We ran r2SCAN-D4//PBE0-D3(BJ) on the gas-phase reaction Ga(NMe2)(OH)2 → Ga(OH)2 + NMe2 (remark: not checked against measurements) and found that its bond dissociation enthalpy at 298 K is 273.1 kJ/mol.

We ran r2SCAN molecular dynamics on a recoiling Si atom in Si (space group Fd-3m) (bonded to 4 Si, 144-atom cell at 0 K, kicked along [0.78 0.26 1], 25° from pointing at a bonded neighbour, on a line that passes 0.9 Å from the Si atom 3.7 Å ahead, one trajectory after a recoil of 20.6 eV) and found that its kinetic energy of the struck atom (at 3.82 fs) is 18.83 eV, its kinetic energy of the struck atom (at 4.81 fs) is 17.66 eV, its kinetic energy of the struck atom (at 8.03 fs) is 12.15 eV, its kinetic energy of the struck atom (at 12.1 fs) is 7.27 eV, its kinetic energy of the struck atom (at 16.85 fs) is 6.71 eV and its kinetic energy of the struck atom (at 24.37 fs) is 5.53 eV.

We ran PBE0-D3(BJ) on the gas-phase reaction Zr(NEtMe)(OMe)3 → Zr(NEtMe)(OMe)2 + OMe (remark: not checked against measurements) and found that its bond dissociation enthalpy at 298 K is 446.0 kJ/mol and its reaction entropy at 298 K and 1 bar is 174 J/(mol K).

We ran ωB97M-V/SMD//B3LYP-D4 on the aqueous cleavage of the Si-N bond of Si(OH)2-NH in the ring Si(OH)2NH(SiH2NH)2 (a cluster model of silicon nitride) by HF with H3O⁺ (3 additional explicit water molecules, 1 M preassociated etchant, associative pathway) (remark: this method missed its lab check; ωB97M-V's Si-N barriers are far below those from measured etch rates) and found that its gas-phase electronic part of the Gibbs energy barrier at 25 °C is -127.5 kJ/mol, its continuum solvation part of the Gibbs energy barrier at 25 °C is 79.3 kJ/mol, its zero-point part of the Gibbs energy barrier at 25 °C is 14.7 kJ/mol, its thermal enthalpy part of the Gibbs energy barrier at 25 °C is 0.2 kJ/mol and its entropic (-TΔS) part of the Gibbs energy barrier at 25 °C is 54.5 kJ/mol.

We ran RPBE//rev-vdW-DF2 on AlH(CH3)Cl adsorbed on Al-terminated Al3Ta(110) (remark: the same calculation in rev-vdW-DF2 missed its lab check) and found that its adsorption energy (negative if bound) is -1.33 eV and its formation energy (against Al(s), CH4(g), HCl(g) and H2(g)) is -1.32 eV.

We ran ωB97M-V//ωB97X-D3(BJ) on the gas-phase dissociation Si(CH2SiMe3)Cl3 → Si(CH2SiMe3)Cl2 + Cl (remark: not checked against measurements) and found that its bond dissociation energy at 0 K is 4.86 eV.

When the gas-phase reaction BiH2(OiPr) → BiH2(OH) + propene is calculated with r2SCAN-D4//PBE0-D3(BJ) (remark: not checked against measurements), the reaction enthalpy at 298 K is 67.9 kJ/mol.

When wurtzite-phase Al0.75Sc0.25N in which phosphorus occupies 4.17% of the anion positions (σ = 0, single SQS configuration, Al36Sc12P2N46) is calculated with HSE06 (remark: the same calculation in r2SCAN+rVV10 missed its lab check), the electromechanical coupling kt² is 12.8 %.